First-principles data

Crystal; experiment; Method; Magnetic moment per atom [μB/atom]
α′-CoFe; saturation moment per atom 2.5 μB (0 K); AM05; 2.25